RbLiTeBr4Cl2 [#5] by vdW-DF-cx => average electron effective mass 1.28 m₀
SbGa3Se4Te2 [#8], +0.8% uniaxial strain along [100] by DFT-PBEsol => average electron effective mass 0.46 m₀
ordered In0.5Ga0.5N [#164] by TASK => average electron effective mass 0.24 m₀
CBr2Se4 [Pna21] by r2SCAN+D3(BJ) => average electron effective mass 0.52 m₀